Computed values

HgZn2SSe2 (Cm) by r2SCAN => average electron effective mass 0.10 mₑ
RbNa2Au3Sb2 (R-3m, rhombohedral) by HSE06 (remark: doubtful) => average electron effective mass 0.22 mₑ